Relaxed structures from a DFT study of these cases:
- a 2-atom Re cluster on hydroxylated α-Al2O3(0001), with 15.3 bridging OH per nm²
- a single Re adatom on hydroxylated α-Al2O3(0001), with 15.3 bridging OH per nm²
- a 3-atom Re cluster on hydroxylated α-Al2O3(0001), with 15.3 bridging OH per nm²
- a 4-atom Re cluster on hydroxylated α-Al2O3(0001), with 15.3 bridging OH per nm²
- a 5-atom Re cluster on hydroxylated α-Al2O3(0001), with 15.3 bridging OH per nm²
- a 6-atom Re cluster on hydroxylated α-Al2O3(0001), with 15.3 bridging OH per nm²

They can include metastable forms and reference structures, such as a clean host or a free molecule. Learned potentials proposed many of the starting structures, and made any amorphous part.

A slab (Al49H21O84Re3, net moment 1 μB), relaxed in rev-vdW-DF2 with the first 35 atoms held:
157
Lattice="12.5758 0 0 -6.2879 10.891 0 0 0 26" pbc="T T F"
Al 0.001 0 2
Al 8.085 1.556 2
Al 3.594 3.112 2
Al -0.897 4.668 2
Al 7.187 6.224 2
Al 2.696 7.78 2
Al -1.796 9.336 2
O 11.002 0.59 2.137
O 1.299 1.069 2.137
O 3.871 1.453 2.137
O 6.511 2.146 2.137
O 9.383 2.625 2.137
O -0.621 3.009 2.137
O 2.019 3.702 2.137
O 4.892 4.181 2.137
O 7.464 4.565 2.137
O -2.472 5.258 2.137
O 0.401 5.737 2.137
O 2.972 6.121 2.137
O 5.612 6.814 2.137
O -4.091 7.293 2.137
O -1.519 7.677 2.137
O 1.121 8.369 2.137
O 3.994 8.848 2.137
O 6.565 9.233 2.137
O -3.37 9.925 2.137
O -0.498 10.404 2.137
O 2.074 10.788 2.137
Al 5.39 1.038 3.002
Al 0.899 2.594 3.002
Al 8.984 4.149 3.002
Al 4.492 5.705 3.002
Al 0.001 7.261 3.002
Al -4.49 8.817 3.002
Al 3.594 10.373 3.002
Al 2.695 0.519 3.301
Al 10.781 2.074 3.3
Al 6.287 3.631 3.298
Al 1.796 5.186 3.301
Al -2.692 6.744 3.3
Al 5.391 8.3 3.302
Al 0.898 9.853 3.3
O 4.276 0.068 4.3
O 6.791 0.557 4.292
O 9.601 0.93 4.296
O -0.221 1.621 4.303
O 2.293 2.111 4.294
O 5.107 2.495 4.3
O 7.867 3.182 4.297
O 10.381 3.668 4.295
O 0.614 4.044 4.298
O 3.374 4.735 4.3
O 5.891 5.229 4.301
O 8.699 5.601 4.295
O -1.115 6.292 4.296
O 1.402 6.779 4.299
O 4.21 7.157 4.307
O 6.965 7.846 4.303
O -3.09 8.339 4.297
O -0.279 8.714 4.297
O 2.481 9.399 4.304
O 4.992 9.89 4.302
O -4.773 10.269 4.298
Al 0.002 -0.001 5.185
Al 8.09 1.552 5.161
Al 3.582 3.107 5.179
Al -0.898 4.669 5.181
Al 7.191 6.227 5.176
Al 2.69 7.778 5.184
Al -1.79 9.336 5.184
Al 5.384 1.033 5.64
Al 0.886 2.593 5.649
Al 8.991 4.148 5.628
Al 4.483 5.718 5.634
Al 0.001 7.263 5.641
Al -4.485 8.826 5.643
Al 3.595 10.363 5.648
O 8.356 0.103 6.504
O 11.18 0.472 6.515
O 1.114 0.964 6.508
O 3.87 1.687 6.495
O 6.708 2.04 6.48
O 9.195 2.508 6.496
O -0.64 3.228 6.507
O 2.202 3.589 6.505
O 4.702 4.102 6.506
O 7.46 4.791 6.505
O -2.29 5.158 6.487
O 0.209 5.626 6.496
O 2.967 6.336 6.516
O 5.797 6.686 6.54
O 8.312 7.188 6.495
O -1.512 7.91 6.501
O 1.309 8.257 6.508
O 3.821 8.726 6.521
O 6.568 9.455 6.504
O -3.183 9.824 6.506
O -0.674 10.301 6.507
Al 2.7 0.531 7.447
Al 6.27 3.625 7.354
Al 1.763 5.168 7.436
Al -2.662 6.759 7.437
Al 5.413 8.297 7.44
Al 10.78 2.06 7.469
Al 0.9 9.839 7.474
Al 8.072 1.524 7.74
Al 12.555 0.022 7.787
Al 3.583 3.145 7.79
Al -0.941 4.682 7.781
Al 7.228 6.26 7.775
Al 2.677 7.787 7.776
Al -1.815 9.372 7.786
H 8.655 3.666 8.457
O 6.909 0.477 8.644
O 5.16 2.7 8.579
O 7.775 3.185 8.585
O 10.442 3.575 8.608
O 0.592 4.181 8.619
O 8.76 5.777 8.605
O 1.511 6.671 8.645
O -0.277 8.883 8.646
O -4.764 10.433 8.635
O 4.08 0.012 8.682
H 4.848 0.627 8.7
O 9.585 1.103 8.651
O -0.432 1.542 8.687
O 2.456 2.017 8.679
H 0.306 2.189 8.74
O 3.126 4.661 8.694
H 3.718 5.438 8.723
O -1.303 6.22 8.677
H -0.527 6.824 8.71
O 4.226 7.239 8.683
O 6.775 7.766 8.681
O -2.955 8.241 8.657
H 7.531 8.394 8.741
O 2.286 9.303 8.694
O 5.129 9.758 8.669
O 6.224 5.08 8.83
H 3.021 9.953 8.756
H 5.415 5.541 9.12
H 2.841 1.745 9.529
H 5.397 2.817 9.544
H 1.786 6.429 9.543
H -2.609 7.956 9.518
H 5.503 9.52 9.533
H 7.107 0.411 9.599
H 9.686 1.37 9.583
H 10.489 3.433 9.576
H 0.762 4.378 9.551
H 8.901 5.929 9.556
H 4.321 7.633 9.566
H -0.11 9.155 9.56
H -4.6 10.691 9.553
Re 7.284 3.882 10.489
Re 6.988 2.3 12.103
Re 8.866 3.326 12.277

A slab (Al49H21O84Re4, net moment 2 μB), relaxed in r2SCAN+rVV10 with the first 35 atoms held:
158
Lattice="12.5758 0 0 -6.2879 10.891 0 0 0 26" pbc="T T F"
Al 0.001 0 2
Al 8.085 1.556 2
Al 3.594 3.112 2
Al -0.897 4.668 2
Al 7.187 6.224 2
Al 2.696 7.78 2
Al -1.796 9.336 2
O 11.002 0.59 2.137
O 1.299 1.069 2.137
O 3.871 1.453 2.137
O 6.511 2.146 2.137
O 9.383 2.625 2.137
O -0.621 3.009 2.137
O 2.019 3.702 2.137
O 4.892 4.181 2.137
O 7.464 4.565 2.137
O -2.472 5.258 2.137
O 0.401 5.737 2.137
O 2.972 6.121 2.137
O 5.612 6.814 2.137
O -4.091 7.293 2.137
O -1.519 7.677 2.137
O 1.121 8.369 2.137
O 3.994 8.848 2.137
O 6.565 9.233 2.137
O -3.37 9.925 2.137
O -0.498 10.404 2.137
O 2.074 10.788 2.137
Al 5.39 1.038 3.002
Al 0.899 2.594 3.002
Al 8.984 4.149 3.002
Al 4.492 5.705 3.002
Al 0.001 7.261 3.002
Al -4.49 8.817 3.002
Al 3.594 10.373 3.002
Al 2.696 0.52 3.28
Al 10.781 2.073 3.278
Al 6.288 3.632 3.281
Al 1.799 5.185 3.279
Al -2.697 6.743 3.278
Al 5.391 8.298 3.279
Al 0.898 9.856 3.279
O 4.281 0.069 4.279
O 6.79 0.56 4.28
O 9.602 0.935 4.275
O -0.212 1.617 4.28
O 2.299 2.115 4.278
O 5.107 2.491 4.279
O 7.87 3.178 4.282
O 10.381 3.671 4.278
O 0.614 4.043 4.276
O 3.374 4.736 4.284
O 5.888 5.226 4.277
O 8.699 5.598 4.28
O -1.117 6.288 4.28
O 1.394 6.785 4.283
O 4.203 7.155 4.279
O 6.97 7.844 4.276
O -3.087 8.334 4.278
O -0.287 8.711 4.279
O 2.477 9.402 4.279
O 4.992 9.893 4.276
O -4.772 10.265 4.276
Al -0.897 4.664 5.133
Al 2.696 7.783 5.15
Al -1.797 9.341 5.147
Al 8.09 1.558 5.152
Al 3.596 3.112 5.16
Al 7.18 6.223 5.151
Al -6.281 10.884 5.155
Al 5.389 1.047 5.616
Al 0.906 2.579 5.61
Al 8.972 4.15 5.614
Al 4.478 5.707 5.618
Al 0 7.259 5.601
Al -4.491 8.818 5.612
Al 3.602 10.372 5.604
O 8.377 0.143 6.447
O 8.292 7.179 6.448
O -3.166 9.814 6.444
O 11.193 0.465 6.465
O 1.121 0.951 6.465
O 3.871 1.68 6.465
O 6.698 2.042 6.471
O 9.205 2.525 6.471
O -0.631 3.205 6.451
O 2.195 3.59 6.467
O 4.698 4.079 6.468
O 7.459 4.789 6.47
O -2.296 5.135 6.486
O 0.196 5.617 6.463
O 2.945 6.354 6.471
O 5.788 6.699 6.465
O -1.499 7.878 6.488
O 1.286 8.285 6.47
O 3.807 8.739 6.457
O 6.565 9.448 6.459
O -0.672 10.294 6.473
Al 2.714 0.512 7.396
Al 10.779 2.033 7.392
Al 6.279 3.636 7.408
Al 1.785 5.184 7.402
Al -2.727 6.743 7.381
Al 5.391 8.29 7.4
Al 0.933 9.921 7.363
Al -0.001 0.001 7.731
Al 8.071 1.61 7.733
Al 3.562 3.145 7.737
Al -0.922 4.585 7.679
Al 7.161 6.237 7.724
Al 2.679 7.811 7.716
Al -1.805 9.338 7.717
H -0.411 6.555 8.548
O -2.925 8.205 8.542
O 6.941 0.467 8.59
O 9.602 1.094 8.569
O -0.414 1.525 8.619
O 2.444 1.993 8.599
O 5.103 2.669 8.574
O 7.655 3.113 8.635
O -2.027 3.522 8.648
O 0.618 4.225 8.572
O 3.138 4.68 8.612
O 6.03 5.12 8.607
O 8.708 5.799 8.611
O -1.281 6.118 8.634
O 1.42 6.753 8.554
O 4.193 7.322 8.569
O 6.762 7.761 8.614
H 0.225 8.097 8.59
H 7.511 8.381 8.639
O 2.279 9.343 8.591
O 5.143 9.774 8.601
O -4.742 10.419 8.554
O -2.192 10.857 8.617
H 4.838 0.592 8.657
H 0.351 2.126 8.659
H 8.388 3.746 8.706
H 3.878 5.306 8.675
O -0.242 8.953 8.694
H 3.038 9.948 8.651
H 7.294 0.154 9.428
H -1.586 3.182 9.434
H 9.763 1.331 9.483
H 2.765 1.739 9.467
H 5.276 2.884 9.49
H 0.77 4.469 9.494
H 6.38 4.872 9.466
H 8.761 6.199 9.494
H 1.476 6.63 9.53
H 4.327 7.524 9.496
H -2.808 8.092 9.521
H 5.479 9.505 9.46
H -4.526 10.54 9.479
Re -1.418 6.135 10.798
Re -0.511 8.622 10.893
Re 0.384 6.839 11.971
Re -2.363 7.84 11.951

A slab (Al49H21O84Re4, net moment 2 μB), relaxed in r2SCAN+rVV10 with the first 35 atoms held:
158
Lattice="12.5758 0 0 -6.2879 10.891 0 0 0 26" pbc="T T F"
Al 0.001 0 2
Al 8.085 1.556 2
Al 3.594 3.112 2
Al -0.897 4.668 2
Al 7.187 6.224 2
Al 2.696 7.78 2
Al -1.796 9.336 2
O 11.002 0.59 2.137
O 1.299 1.069 2.137
O 3.871 1.453 2.137
O 6.511 2.146 2.137
O 9.383 2.625 2.137
O -0.621 3.009 2.137
O 2.019 3.702 2.137
O 4.892 4.181 2.137
O 7.464 4.565 2.137
O -2.472 5.258 2.137
O 0.401 5.737 2.137
O 2.972 6.121 2.137
O 5.612 6.814 2.137
O -4.091 7.293 2.137
O -1.519 7.677 2.137
O 1.121 8.369 2.137
O 3.994 8.848 2.137
O 6.565 9.233 2.137
O -3.37 9.925 2.137
O -0.498 10.404 2.137
O 2.074 10.788 2.137
Al 5.39 1.038 3.002
Al 0.899 2.594 3.002
Al 8.984 4.149 3.002
Al 4.492 5.705 3.002
Al 0.001 7.261 3.002
Al -4.49 8.817 3.002
Al 3.594 10.373 3.002
Al 2.696 0.521 3.278
Al 10.779 2.075 3.28
Al 6.289 3.628 3.279
Al 1.798 5.186 3.281
Al -2.691 6.742 3.275
Al 5.39 8.299 3.277
Al 0.898 9.855 3.278
O 4.28 0.066 4.269
O 6.792 0.56 4.273
O 9.597 0.932 4.279
O -0.216 1.621 4.282
O 2.298 2.115 4.279
O 5.107 2.491 4.276
O 7.872 3.174 4.273
O 10.384 3.674 4.281
O 0.617 4.047 4.285
O 3.377 4.733 4.282
O 5.884 5.236 4.276
O 8.706 5.601 4.277
O -1.106 6.283 4.278
O 1.4 6.779 4.284
O 4.207 7.157 4.286
O 6.965 7.842 4.273
O -3.092 8.335 4.271
O -0.284 8.709 4.274
O 2.478 9.399 4.278
O 4.993 9.895 4.281
O -4.785 10.266 4.277
Al 7.189 6.219 5.133
Al -1.796 9.336 5.142
Al 12.571 0.003 5.159
Al 8.083 1.557 5.156
Al 3.598 3.11 5.159
Al -0.893 4.663 5.157
Al 2.692 7.78 5.155
Al 5.391 1.033 5.609
Al 0.901 2.59 5.617
Al 8.984 4.148 5.616
Al 4.486 5.704 5.617
Al 0.002 7.257 5.611
Al -4.494 8.826 5.599
Al 3.586 10.381 5.608
O 7.432 4.777 6.418
O 8.267 7.189 6.442
O -3.175 9.824 6.424
O 8.363 0.118 6.468
O 11.189 0.465 6.477
O 1.113 0.951 6.466
O 3.876 1.679 6.461
O 6.694 2.025 6.463
O 9.201 2.519 6.468
O -0.618 3.23 6.472
O 2.206 3.587 6.474
O 4.706 4.079 6.473
O -2.255 5.162 6.469
O 0.212 5.641 6.507
O 2.975 6.345 6.477
O 5.79 6.72 6.505
O -1.515 7.877 6.457
O 1.304 8.248 6.475
O 3.796 8.749 6.463
O 6.567 9.431 6.487
O -0.674 10.287 6.455
Al -2.729 6.758 7.349
Al 2.71 0.51 7.386
Al 10.783 2.066 7.407
Al 6.29 3.617 7.398
Al 1.812 5.178 7.411
Al 5.346 8.311 7.367
Al 0.902 9.844 7.406
Al -0.002 0.02 7.738
Al 8.062 1.56 7.726
Al 3.576 3.121 7.736
Al -0.902 4.67 7.734
Al 7.168 6.204 7.691
Al 2.668 7.792 7.731
Al -1.8 9.357 7.701
O 8.736 5.707 8.407
O -2.965 8.234 8.466
O -4.746 10.411 8.549
O 6.927 0.431 8.599
O 9.606 1.095 8.576
O -0.425 1.533 8.63
O 2.443 1.986 8.6
O 5.117 2.655 8.573
O 7.659 3.079 8.607
O -2.05 3.566 8.601
O 0.635 4.2 8.575
O 3.179 4.646 8.637
O 6.068 5.111 8.626
O 1.555 6.662 8.627
O 4.232 7.342 8.584
H 7.579 8.415 8.57
O -0.276 8.857 8.562
O 2.278 9.315 8.63
O 5.175 9.75 8.61
O -2.214 10.867 8.604
H 4.823 0.593 8.663
H 0.328 2.146 8.678
H 8.421 3.677 8.658
H 3.942 5.246 8.685
H -0.53 6.85 8.718
H 3.015 9.948 8.66
O -1.263 6.197 8.796
O 6.897 7.734 8.786
H 8.842 5.555 9.38
H 7.257 0.174 9.463
H 9.754 1.348 9.489
H 2.785 1.699 9.451
H 5.294 2.909 9.481
H -1.797 3.35 9.503
H 0.826 4.367 9.498
H 6.463 4.875 9.48
H 1.931 6.39 9.469
H 4.318 7.654 9.487
H -2.931 8.21 9.456
H -0.202 9.085 9.493
H 5.514 9.535 9.482
H -4.512 10.498 9.477
Re -2.199 6.434 10.809
Re 7.806 7.262 10.797
Re 8.631 5.44 11.865
Re -3.072 8.175 11.978

A slab (Al49H21O84Re4, net moment 2 μB), relaxed in r2SCAN+rVV10 with the first 35 atoms held:
158
Lattice="12.5758 0 0 -6.2879 10.891 0 0 0 26" pbc="T T F"
Al 0.001 0 2
Al 8.085 1.556 2
Al 3.594 3.112 2
Al -0.897 4.668 2
Al 7.187 6.224 2
Al 2.696 7.78 2
Al -1.796 9.336 2
O 11.002 0.59 2.137
O 1.299 1.069 2.137
O 3.871 1.453 2.137
O 6.511 2.146 2.137
O 9.383 2.625 2.137
O -0.621 3.009 2.137
O 2.019 3.702 2.137
O 4.892 4.181 2.137
O 7.464 4.565 2.137
O -2.472 5.258 2.137
O 0.401 5.737 2.137
O 2.972 6.121 2.137
O 5.612 6.814 2.137
O -4.091 7.293 2.137
O -1.519 7.677 2.137
O 1.121 8.369 2.137
O 3.994 8.848 2.137
O 6.565 9.233 2.137
O -3.37 9.925 2.137
O -0.498 10.404 2.137
O 2.074 10.788 2.137
Al 5.39 1.038 3.002
Al 0.899 2.594 3.002
Al 8.984 4.149 3.002
Al 4.492 5.705 3.002
Al 0.001 7.261 3.002
Al -4.49 8.817 3.002
Al 3.594 10.373 3.002
Al 2.695 0.519 3.28
Al 10.781 2.074 3.28
Al 6.288 3.631 3.277
Al 1.796 5.186 3.28
Al -2.692 6.744 3.279
Al 5.391 8.301 3.28
Al 0.898 9.853 3.28
O 4.278 0.066 4.28
O 6.79 0.559 4.275
O 9.599 0.93 4.279
O -0.219 1.62 4.282
O 2.293 2.113 4.274
O 5.106 2.493 4.28
O 7.869 3.179 4.279
O 10.38 3.67 4.275
O 0.613 4.042 4.278
O 3.376 4.735 4.281
O 5.889 5.23 4.279
O 8.697 5.599 4.275
O -1.112 6.292 4.275
O 1.402 6.782 4.279
O 4.209 7.156 4.286
O 6.967 7.846 4.281
O -3.091 8.341 4.277
O -0.279 8.713 4.278
O 2.483 9.4 4.286
O 4.992 9.893 4.282
O -4.775 10.268 4.278
Al 8.089 1.552 5.14
Al 3.583 3.106 5.149
Al 7.19 6.228 5.143
Al 0.002 -0.001 5.157
Al -0.898 4.669 5.151
Al 2.692 7.778 5.156
Al -1.79 9.335 5.158
Al 5.383 1.031 5.61
Al 0.887 2.592 5.618
Al 8.991 4.151 5.601
Al 4.485 5.717 5.605
Al 0.001 7.264 5.611
Al -4.484 8.826 5.611
Al 3.594 10.367 5.619
O 6.702 2.036 6.449
O -2.283 5.155 6.444
O 8.312 7.187 6.448
O 8.357 0.113 6.468
O 11.181 0.472 6.478
O 1.112 0.965 6.469
O 3.868 1.685 6.454
O 9.193 2.514 6.462
O -0.636 3.229 6.466
O 2.203 3.587 6.463
O 4.701 4.098 6.468
O 7.454 4.791 6.458
O 0.212 5.627 6.454
O 2.971 6.338 6.476
O 5.799 6.689 6.492
O -1.512 7.909 6.46
O 1.312 8.257 6.468
O 3.819 8.73 6.481
O 6.568 9.457 6.461
O -3.181 9.821 6.466
O -0.675 10.3 6.468
Al 6.271 3.622 7.31
Al 2.7 0.525 7.401
Al 10.781 2.068 7.418
Al 1.767 5.171 7.387
Al -2.663 6.755 7.395
Al 5.413 8.298 7.387
Al 0.902 9.845 7.418
Al 12.556 0.022 7.733
Al 8.068 1.549 7.701
Al 3.576 3.138 7.729
Al -0.935 4.685 7.722
Al 7.24 6.264 7.71
Al 2.681 7.786 7.724
Al -1.814 9.364 7.734
H 8.563 3.7 8.425
O 5.145 2.715 8.532
O 7.731 3.182 8.542
O 8.758 5.779 8.528
O 6.924 0.475 8.595
O 9.585 1.117 8.588
O -0.436 1.536 8.631
O 2.463 2.007 8.615
O 10.474 3.575 8.565
O 0.594 4.198 8.557
O 3.112 4.642 8.632
O -1.302 6.216 8.609
O 1.531 6.669 8.589
H -0.539 6.816 8.645
O 4.23 7.258 8.62
O 6.774 7.763 8.606
O -2.947 8.233 8.592
O -0.274 8.895 8.579
O 2.284 9.303 8.633
O 5.144 9.757 8.612
O -4.767 10.444 8.575
O -2.216 10.887 8.622
H 4.829 0.605 8.658
H 0.299 2.169 8.678
O 6.196 5.114 8.742
H 3.72 5.386 8.695
H 7.525 8.378 8.675
H 3.018 9.938 8.68
H 5.425 5.633 9.009
H 7.161 0.326 9.515
H 9.699 1.373 9.507
H 2.834 1.751 9.464
H 5.27 2.8 9.505
H -1.976 3.449 9.509
H 0.771 4.391 9.478
H 8.884 5.826 9.491
H 1.802 6.426 9.476
H 4.33 7.643 9.495
H -2.652 7.941 9.458
H -0.118 9.126 9.495
H 5.535 9.503 9.453
H -4.595 10.687 9.485
Re 7.084 4.077 10.447
Re 5.988 3.107 12.165
Re 8.252 4.887 12.207
Re 8.161 2.664 12.546

A slab (Al49H21O84Re4, net moment 2 μB), relaxed in r2SCAN+rVV10 with the first 35 atoms held:
158
Lattice="12.5758 0 0 -6.2879 10.891 0 0 0 26" pbc="T T F"
Al 0.001 0 2
Al 8.085 1.556 2
Al 3.594 3.112 2
Al -0.897 4.668 2
Al 7.187 6.224 2
Al 2.696 7.78 2
Al -1.796 9.336 2
O 11.002 0.59 2.137
O 1.299 1.069 2.137
O 3.871 1.453 2.137
O 6.511 2.146 2.137
O 9.383 2.625 2.137
O -0.621 3.009 2.137
O 2.019 3.702 2.137
O 4.892 4.181 2.137
O 7.464 4.565 2.137
O -2.472 5.258 2.137
O 0.401 5.737 2.137
O 2.972 6.121 2.137
O 5.612 6.814 2.137
O -4.091 7.293 2.137
O -1.519 7.677 2.137
O 1.121 8.369 2.137
O 3.994 8.848 2.137
O 6.565 9.233 2.137
O -3.37 9.925 2.137
O -0.498 10.404 2.137
O 2.074 10.788 2.137
Al 5.39 1.038 3.002
Al 0.899 2.594 3.002
Al 8.984 4.149 3.002
Al 4.492 5.705 3.002
Al 0.001 7.261 3.002
Al -4.49 8.817 3.002
Al 3.594 10.373 3.002
Al 2.696 0.519 3.281
Al 10.781 2.073 3.279
Al 6.289 3.631 3.28
Al 1.798 5.187 3.28
Al -2.693 6.744 3.28
Al 5.389 8.299 3.277
Al 0.898 9.854 3.285
O 4.28 0.067 4.284
O 6.789 0.564 4.291
O 9.597 0.933 4.278
O -0.211 1.619 4.273
O 2.303 2.115 4.277
O 5.112 2.488 4.287
O 7.868 3.174 4.28
O 10.379 3.673 4.279
O 0.62 4.048 4.275
O 3.378 4.731 4.28
O 5.888 5.226 4.27
O 8.699 5.597 4.278
O -1.112 6.287 4.283
O 1.395 6.781 4.284
O 4.2 7.155 4.276
O 6.967 7.847 4.264
O -3.087 8.339 4.278
O -0.287 8.711 4.288
O 2.475 9.4 4.282
O 4.99 9.893 4.272
O -4.773 10.267 4.275
Al -0.891 4.662 5.142
Al 7.178 6.227 5.132
Al 6.287 10.889 5.149
Al 8.093 1.558 5.156
Al 3.597 3.109 5.155
Al 2.692 7.778 5.159
Al -1.796 9.339 5.162
Al 5.397 1.037 5.624
Al 0.908 2.586 5.61
Al 8.982 4.154 5.607
Al 4.478 5.708 5.606
Al -0.002 7.259 5.62
Al -4.496 8.827 5.602
Al 3.59 10.367 5.61
O -0.618 3.226 6.429
O 5.786 6.702 6.445
O 8.28 7.188 6.42
O 8.36 0.12 6.469
O 11.189 0.471 6.451
O 1.125 0.955 6.458
O 3.883 1.675 6.477
O 6.701 2.045 6.516
O 9.188 2.519 6.467
O 2.211 3.584 6.466
O 4.702 4.078 6.464
O 7.449 4.768 6.456
O -2.274 5.165 6.474
O 0.208 5.634 6.496
O 2.964 6.341 6.469
O -1.518 7.878 6.495
O 1.301 8.253 6.478
O 3.8 8.739 6.463
O 6.562 9.455 6.453
O -3.177 9.806 6.467
O -0.679 10.294 6.481
Al 2.704 0.508 7.399
Al 10.798 2.051 7.38
Al 6.261 3.647 7.39
Al 1.81 5.177 7.409
Al -2.745 6.751 7.358
Al 5.382 8.299 7.385
Al 0.903 9.848 7.408
Al 12.566 0.009 7.718
Al 8.091 1.55 7.73
Al 3.575 3.121 7.727
Al -0.893 4.646 7.699
Al 7.142 6.253 7.688
Al 2.669 7.793 7.737
Al -1.809 9.34 7.748
H 8.507 3.751 8.429
O -2.037 3.53 8.506
O 0.641 4.185 8.544
O 8.691 5.793 8.48
O 6.959 0.458 8.643
O 9.624 1.094 8.574
O -0.413 1.524 8.596
O 2.458 1.99 8.613
O 5.134 2.685 8.603
O 3.183 4.647 8.627
O 6.045 5.117 8.592
H 3.931 5.268 8.649
O 1.54 6.659 8.623
O 4.214 7.316 8.562
O 6.75 7.765 8.595
O -2.947 8.195 8.568
H 7.494 8.388 8.638
O -0.267 8.876 8.59
O 2.276 9.321 8.628
O 5.132 9.778 8.587
O -4.761 10.421 8.566
O -2.217 10.862 8.639
H 4.825 0.581 8.691
H 0.322 2.153 8.66
O 7.784 3.136 8.702
H 3.034 9.931 8.662
O -1.279 6.125 8.808
H -0.522 6.752 8.802
H 5.47 9.524 9.448
H 7.359 0.152 9.462
H 9.834 1.353 9.482
H 2.82 1.72 9.46
H 5.2 3.05 9.488
H -1.852 3.308 9.452
H 0.774 4.266 9.49
H 6.359 5.022 9.505
H 8.68 5.985 9.456
H 1.906 6.371 9.464
H 4.402 7.533 9.475
H -2.894 7.982 9.506
H -0.126 9.132 9.502
H -4.618 10.674 9.478
Re 8.472 3.68 10.795
Re -2.053 5.425 10.781
Re 10.424 3.466 11.923
Re 8.553 5.667 11.877

A slab (Al49H21O84Re4, net moment 2 μB), relaxed in r2SCAN+rVV10 with the first 35 atoms held:
158
Lattice="12.5758 0 0 -6.2879 10.891 0 0 0 26" pbc="T T F"
Al 0.001 0 2
Al 8.085 1.556 2
Al 3.594 3.112 2
Al -0.897 4.668 2
Al 7.187 6.224 2
Al 2.696 7.78 2
Al -1.796 9.336 2
O 11.002 0.59 2.137
O 1.299 1.069 2.137
O 3.871 1.453 2.137
O 6.511 2.146 2.137
O 9.383 2.625 2.137
O -0.621 3.009 2.137
O 2.019 3.702 2.137
O 4.892 4.181 2.137
O 7.464 4.565 2.137
O -2.472 5.258 2.137
O 0.401 5.737 2.137
O 2.972 6.121 2.137
O 5.612 6.814 2.137
O -4.091 7.293 2.137
O -1.519 7.677 2.137
O 1.121 8.369 2.137
O 3.994 8.848 2.137
O 6.565 9.233 2.137
O -3.37 9.925 2.137
O -0.498 10.404 2.137
O 2.074 10.788 2.137
Al 5.39 1.038 3.002
Al 0.899 2.594 3.002
Al 8.984 4.149 3.002
Al 4.492 5.705 3.002
Al 0.001 7.261 3.002
Al -4.49 8.817 3.002
Al 3.594 10.373 3.002
Al 2.695 0.519 3.282
Al 10.781 2.074 3.282
Al 6.288 3.631 3.278
Al 1.796 5.186 3.282
Al -2.692 6.744 3.281
Al 5.391 8.3 3.283
Al 0.898 9.853 3.282
O 4.278 0.066 4.282
O 6.791 0.559 4.274
O 9.599 0.929 4.279
O -0.219 1.619 4.284
O 2.293 2.112 4.275
O 5.105 2.494 4.28
O 7.868 3.18 4.278
O 10.381 3.67 4.274
O 0.612 4.043 4.279
O 3.376 4.735 4.282
O 5.89 5.23 4.28
O 8.697 5.6 4.275
O -1.112 6.292 4.276
O 1.402 6.782 4.279
O 4.208 7.156 4.288
O 6.967 7.845 4.283
O -3.091 8.341 4.278
O -0.28 8.713 4.278
O 2.483 9.399 4.286
O 4.992 9.892 4.283
O -4.775 10.268 4.279
Al 8.09 1.553 5.136
Al 7.19 6.226 5.146
Al 3.583 3.107 5.15
Al -0.898 4.67 5.152
Al 2.691 7.778 5.157
Al -1.791 9.334 5.158
Al -6.286 10.89 5.158
Al 5.383 1.031 5.612
Al 0.885 2.592 5.621
Al 8.991 4.151 5.6
Al 4.484 5.717 5.607
Al 0.001 7.264 5.613
Al -4.484 8.825 5.614
Al 3.595 10.365 5.621
O 6.703 2.037 6.444
O -2.285 5.156 6.445
O 8.357 0.109 6.468
O 11.179 0.472 6.48
O 1.111 0.965 6.471
O 3.869 1.686 6.456
O 9.195 2.512 6.456
O -0.638 3.229 6.47
O 2.202 3.587 6.465
O 4.703 4.099 6.47
O 7.455 4.793 6.457
O 0.211 5.627 6.455
O 2.97 6.338 6.478
O 5.798 6.686 6.499
O 8.311 7.187 6.454
O -1.511 7.91 6.462
O 1.311 8.256 6.471
O 3.82 8.729 6.484
O 6.569 9.457 6.465
O -3.182 9.821 6.467
O -0.676 10.301 6.47
Al 6.274 3.624 7.307
Al 2.7 0.526 7.4
Al 10.779 2.066 7.421
Al 1.766 5.17 7.388
Al -2.663 6.756 7.396
Al 5.414 8.297 7.389
Al 0.901 9.844 7.422
Al 12.554 0.023 7.736
Al 8.068 1.54 7.693
Al 3.58 3.14 7.734
Al -0.937 4.685 7.725
Al 7.238 6.264 7.717
Al 2.68 7.787 7.726
Al -1.814 9.365 7.735
H 8.588 3.685 8.395
O 5.152 2.716 8.529
O 7.747 3.181 8.519
O 8.759 5.782 8.53
O 6.921 0.479 8.591
O 9.581 1.119 8.59
O -0.439 1.537 8.633
O 2.465 2.011 8.617
O 10.464 3.579 8.56
O 0.594 4.196 8.559
O 3.117 4.647 8.632
O -1.304 6.216 8.61
O 1.527 6.67 8.588
H -0.542 6.817 8.646
O 4.228 7.253 8.622
O 6.77 7.761 8.612
O -2.95 8.236 8.591
O -0.275 8.896 8.583
O 2.283 9.302 8.636
O 5.141 9.757 8.613
O -4.767 10.443 8.574
O -2.216 10.889 8.622
H 4.831 0.604 8.653
H 0.293 2.174 8.682
H 3.714 5.404 8.686
H 7.52 8.378 8.679
H 3.015 9.939 8.687
O 6.212 5.099 8.759
H 5.426 5.592 9.03
H 7.126 0.366 9.525
H 9.667 1.4 9.507
H 2.831 1.75 9.467
H 5.295 2.764 9.502
H 10.539 3.476 9.515
H 0.767 4.384 9.481
H 8.899 5.804 9.491
H 1.79 6.431 9.479
H 4.332 7.631 9.5
H -2.66 7.945 9.459
H -0.114 9.128 9.498
H 5.522 9.509 9.459
H -4.591 10.678 9.486
Re 7.149 4.008 10.43
Re 6.173 2.882 12.124
Re 8.428 4.688 12.167
Re 8.377 2.437 12.305
